DFT-HSE06 gives the (010) LaCoN3 surface (C2/m) (6.0 Å thick layer) a calculated smallest direct gap of 0.845 eV.
HSE12s predicts that a neutral Au vacancy in Ba2AuZn3 (Fmmm) (36-atom host supercell) has a density of states within about 0.4 eV of the Fermi level of 0.659 states/eV per atom.
GW (G₀W₀@r²SCAN) predicts that a neutral Pb vacancy (5-fold site) in Pb2ZrTiO6 (Cm) (40-atom cell) has a calculated widest gap near the Fermi level of 2.700 eV and a calculated gap between filled and empty levels of 1.863 eV.
DFT-PBEsol predicts that ordered In0.1Ga0.7Al0.2As0.2Sb0.8 (Pm) has a volume of 28.1 Å³/atom.
rev-vdW-DF2 predicts that a neutral Ba vacancy in BaPd3Ga2 (P6/mmm) (36-atom host supercell) has a density of states within about 0.4 eV of the Fermi level of 0.316 states/eV per atom.
DFT-HSE06 gives the (110) surface of Ti3Zn2Ga (P4/mmm) (5.9 Å film) a work function of 3.84 eV.
DFT-HSE06 gives Sb-site Bi (site 2 of 4) in CdAl4Sb4S (Cm) (1 out of 12) a lattice constant a of 7.526 Å, a lattice constant b of 4.345 Å, a lattice constant c of 17.78 Å, a mean distance from the doped site to its 4 nearest neighbours of 2.717 Å and a change in volume per atom of 0.576 %.
BEEF-vdW gives Pb-site Li (site 2 of 5) in Pb5Sn2Se2Te5 (Cm) (1 out of 15) (remark: doubtful: it includes the strain energy of another functional's geometry) a substitution energy of -0.26 eV.
DFT-r2SCAN gives Ba2Sr2P2O (I4/mmm) a volume of 28.6 Å³/atom.
rev-vdW-DF2 gives a neutral Zn vacancy in BaZn2AlGe (I4mm) (25-atom cell) a density of states within about 0.4 eV of the Fermi level of 0.357 states/eV per atom.
In the lab, BaTa2O6 (orthorhombic) shows a band gap of 4.1 eV. DFT-HSE06 predicts that BaTa2O6 (P4/mmm) has a calculated widest gap near the Fermi level of 3.655 eV and a calculated gap between filled and empty levels of 3.655 eV.
optB88-vdW predicts that Zr-site Rh in rock-salt ZrC (Fm-3m) (1 out of 16) has a density of states within about 0.4 eV of the Fermi level of 0.263 states/eV per atom.
DFT-PBEsol gives Zn-site Nb in InGaZnO4 (R3m) (1 out of 4) (remark: doubtful: the moment doesn't fit the electron count, so bands are partly filled on this k-mesh) a net spin moment of the cell of 1.296 μB and a largest spin moment on one atom of 0.559 μB.
DFT-HSE06 predicts that the (101) LaSc5Zn4 surface (P4/mmm) (6.5 Å thick layer) has a work function of 3.42 eV.
DFT-PBEsol gives the (101) Ru2IrSi3 surface (P4/mmm) (5.6 Å thick layer) (remark: doubtful) a density of states within about 0.2 eV of the Fermi level of 0.469 states/eV per atom.
DFT-PBEsol gives a neutral Ag vacancy (site 1 of 2) in RhPd12Ag3 (P4/mmm) (32-atom host supercell) a density of states within about 0.4 eV of the Fermi level of 1.297 states/eV per atom, a spin polarisation near the Fermi level of -4.04 %, a net spin moment of the cell of 3.158 μB and a largest spin moment on one atom of 0.604 μB.
DFT-r2SCAN predicts that a neutral Hf vacancy (next to 6 Hf, 2 Ir and 6 Zn) in Hf4IrZn3 (Pmmm) (32-atom host supercell) has a mean outward shift of the defect site's first shell of neighbours of -0.115 Å and a largest shift of a host atom of 0.494 Å.
DFT-PBEsol gives a neutral Ge interstitial in Sn3Ge2Si3 (P3m1) (32-atom cell, from the pure elements) (remark: doubtful) a formation energy of 2.30 eV.
DFT-HSE06 predicts that the (100) surface of LaRu2GeP (I4mm) (4.1 Å film) (remark: doubtful: it includes the strain energy of another functional's geometry) has a surface energy of 1.88 J/m2.
DFT-HSE06 predicts that the (100) ordered In0.8Ga0.2P0.6As0.4 surface (Imm2) (8.3 Å thick layer) has an ionization potential of 5.56 eV.
r²SCAN+SOC predicts that the (100) surface of W7Ag (Cmmm) (7.9 Å film) (remark: doubtful: it includes the strain energy of another functional's geometry) has a surface energy of 3.56 J/m2.
DFT-HSE06 gives TaNi2Zn (P4/mmm) an elastic Debye temperature of 365.0 K.
DFT-HSE06 gives As-site Ge (7-fold site) in CaAs2 (Pnma) (1 out of 16) (remark: doubtful: it includes the strain energy of another functional's geometry) a substitution energy of 0.69 eV.
DFT-r2SCAN predicts that the (010) Fe2Pd6Cu surface (Fmmm) (10.9 Å thick layer) has a density of states within about 0.2 eV of the Fermi level of 0.502 states/eV per atom, a spin polarisation near the Fermi level of -46.80 % and a largest spin moment on one atom of 3.549 μB.
HSE12s predicts that HfFe5 (F-43m) has a magnetic moment of 2.13 μB/atom.
DFT-r2SCAN gives the (010) Ca2MnO4 surface (Pbam) (13.9 Å thick layer) a magnetic moment of 0.43 μB/atom.
r²SCAN+rVV10 predicts that vanadium-site Ti in V2CdCl6 (C2/m) (1 out of 6) (remark: not the ground state) has a net spin moment of the cell of 17 μB and a largest spin moment on one atom of 2.620 μB.
DFT-HSE06 gives RbO2I (Cmcm) a calculated band gap of 1.74 eV.
DFT-PBEsol gives Ta3TiPt2Al6 (P3m1) a density of states within about 0.4 eV of the Fermi level of 0.540 states/eV per atom and an energy of mixing from Ta2PtAl3 and Ti2PtAl3 in the P63/mmc structure of 6.920 meV/atom.
DFT-r2SCAN gives In-site Tl (2-fold site) in In2SnBi2 (C2/m) (1 out of 12) (remark: doubtful) a density of states within about 0.4 eV of the Fermi level of 0.466 states/eV per atom.
rev-vdW-DF2 predicts that a sheet of CuSO4 (P21/m) (3 monolayers) (remark: not the ground state) has a largest spin moment on one atom of 0.584 μB.
DFT-r2SCAN predicts that the (11-20) surface of Ti2CoNi2Si4 (P3m1) (7.7 Å film) has a density of states within about 0.2 eV of the Fermi level of 0.551 states/eV per atom.